1. GaRuAl in Pmmm: SOGGA formation energy -0.37 eV/atom
2. GaAl3PAs3 in Cm: LAK (remark: doubtful: it includes the strain energy of another functional's geometry) formation energy -0.59 eV/atom
3. GaAl2Mn6Si3 in Immm: MACE-MPA-0 (machine-learned potential) formation energy -0.27 eV/atom
4. BiAu3Te4 in C2/m: PET-OMAD-S (machine-learned potential) formation energy -0.06 eV/atom
5. ordered InSe0.5S0.5 in Cm: rev-vdW-DF2 formation energy -0.54 eV/atom
6. Pb2Zn2CaBa in P-3m1: PBEsol formation energy -0.42 eV/atom
7. Cd2Mg2SeTe3 in R3m: PET-OMat-S (machine-learned potential) formation energy -0.73 eV/atom
8. LuMg5Pd3Zn3 in Imm2: SOGGA formation energy -0.39 eV/atom